Calculated properties

crystal; symmetry; method; result
CoPTe; Pca21; r²SCAN; "electron m* (∥ a) 1.1 m_e; electron mass parallel to the c-axis 1.1 m_e; electron effective mass along b 2.0 m_e"
C22H18Br2N2O8; C2/m; r²SCAN+rVV10; electron mass parallel to the c-axis 1.6 m_e